DFT results

| Compound | Space group | Case | Theory | Result | observed |
|---|---|---|---|---|---|
| Ta3In | P4/mmm | +1.2% biaxial strain in the (100) plane | PET-MAD-S 1.6 (machine-learned potential) | lowest optical phonon at the zone centre (negative if imaginary) 105.4 cm⁻¹ | - |
| rock-salt lead(II) selenide | Fm-3m | uniaxially strained by -2.4% along [111] | r2SCAN | lowest optical phonon at the zone centre (negative if imaginary) 25.82 cm⁻¹ | - |
| monoclinic Pd$_{2}$Al intermetallic | C2/m | - | PET-OMAD-S (machine-learned potential) | lowest optical phonon at the zone centre (negative if imaginary) 84.48 cm⁻¹ | - |
| cubic ScRhNiGa intermetallic | F-43m | - | PET-OMat-S (machine-learned potential) | lowest optical phonon at the zone centre (negative if imaginary) 135.6 cm⁻¹ | - |
| trigonal CV$_{2}$ | P-3m1 | uniaxially strained by +1.2% along [11-20] | GFN1-xTB (tight binding) | lowest optical phonon at the zone centre (negative if imaginary) 146.7 cm⁻¹ | - |
| tetragonal EuRhGa intermetallic | P4/nmm | - | r2SCAN | lowest optical phonon at the zone centre (negative if imaginary) 76.85 cm⁻¹ | - |
| orthorhombic Ga$_{5}$N$_{4}$P | Imm2 | - | PBEsol | lowest optical phonon at the zone centre (negative if imaginary) 99.94 cm⁻¹ | - |
| Zr2N | P-3m1 | - | HSE06 | lowest optical phonon at the zone centre (negative if imaginary) 160.7 cm⁻¹ | - |
| hexagonal Hf$_{2}$N$_{2}$Se | P6$_{3}$/mmc | - | r2SCAN | lowest optical phonon at the zone centre (negative if imaginary) 52.00 cm⁻¹; mean lattice thermal conductivity at 300 K 17.41 W/(m K); lattice thermal conductivity across the c axis at 300 K 21.52 W/(m K); lattice thermal conductivity along the c axis at 300 K 9.210 W/(m K); mean lattice thermal conductivity at 300 K with a single isotope of each element 19.18 W/(m K) | - |
| GaBAs2 | R3m | - | MACE-MPA-0 (machine-learned potential) | lowest optical phonon at the zone centre (negative if imaginary) 85.32 cm⁻¹ | - |
| triclinic Li$_{2}$ScTlS$_{2}$Se$_{2}$ | P1 | uniaxially strained by -0.75% along [010] | PET-MAD-S 1.6 (machine-learned potential) | lowest optical phonon at the zone centre (negative if imaginary) 65.93 cm⁻¹ | - |
| rhombohedral ordered Cs$_{0.5}$K$_{0.5}$Br | R-3m | external pressure of 2 GPa | PET-MAD-S 1.6 (machine-learned potential) | lowest optical phonon at the zone centre (negative if imaginary) 74.00 cm⁻¹ | - |
| cubic TiMnIrSn intermetallic | F-43m | - | r2SCAN | lowest optical phonon at the zone centre (negative if imaginary) 191.5 cm⁻¹ | - |
| tetragonal TaSbO$_{5}$ | P4/nmm | - | MACE-MPA-0 (machine-learned potential) | lowest optical phonon at the zone centre (negative if imaginary) -54.45 cm⁻¹ | - |
| orthorhombic strontium metasilicate | P2$_{1}$2$_{1}$2$_{1}$ | at the lattice parameters of BaSiO$_{3}$ | r2SCAN | lowest optical phonon at the zone centre (negative if imaginary) 51.43 cm⁻¹; mean electronic relative permittivity 2.582; long-wavelength refractive index (mean over directions) 1.607 | unstrained SrSiO3 (monoclinic): refractive index = 1.599 (at 589 nm, smaller of two listed indices) |
| tetragonal tin mercury zinc sulfide Sn$_{2}$Hg$_{2}$ZnS$_{5}$ | I-4m2 | - | PBEsol | lowest optical phonon at the zone centre (negative if imaginary) -67.54 cm⁻¹ | - |
| trigonal yttrium gallium silicide YGa$_{2}$Si$_{2}$ | P-3m1 | - | PBEsol | lowest optical phonon at the zone centre (negative if imaginary) 97.37 cm⁻¹; resistivity from phonons at 300 K (in the basal plane) 12.68 μΩ cm; resistivity from phonons at 300 K (along c) 29.38 μΩ cm; electron-phonon coupling constant λ 0.295; electrons' mean free path at 300 K 13.34 nm | - |
| orthorhombic ordered GaP$_{0.8}$As$_{0.2}$ | Imm2 | - | GFN1-xTB (tight binding) | lowest optical phonon at the zone centre (negative if imaginary) 63.69 cm⁻¹ | - |
| tetragonal NaAgCdGeSe$_{4}$ | I-4 | uniaxially strained by +0.5% along [100] | r2SCAN | lowest optical phonon at the zone centre (negative if imaginary) 28.52 cm⁻¹ | - |
| monoclinic zinc molybdate | P2$_{1}$/c | - | HISS | lowest optical phonon at the zone centre (negative if imaginary) 12.76 cm⁻¹ | - |
| cubic TaCo$_{2}$Al intermetallic | Fm-3m | (001) plane strained biaxially by -2.25%, remaining dimensions unchanged | SevenNet-0 (machine-learned potential) | lowest optical phonon at the zone centre (negative if imaginary) 84.25 cm⁻¹ | - |
| In3GaP2Sb2 | R3m | +3.6% biaxial strain in the (0001) plane | r2SCAN | lowest optical phonon at the zone centre (negative if imaginary) 33.15 cm⁻¹ | - |
| tetragonal NiAgIn$_{4}$ intermetallic | P4/mmm | external pressure of 1.5 GPa | HSE06 | lowest optical phonon at the zone centre (negative if imaginary) 73.53 cm⁻¹ | - |
| orthorhombic NbRuIrCo intermetallic | Pmmm | +0.8% equibiaxial strain in (001) | MACE-MPA-0 (machine-learned potential) | lowest optical phonon at the zone centre (negative if imaginary) 103.9 cm⁻¹ | - |